Calculated properties

## BaNi2AsP (space group Cmmm), 1 + 1 superlattice
r2SCAN results
DOS near EF (about ±0.4 eV): 0.637 states/eV per atom

## NiCoGeSi (space group Pm, monoclinic)
vdW-DF-C09 results
DOS near EF (about ±0.4 eV): 0.386 states/eV per atom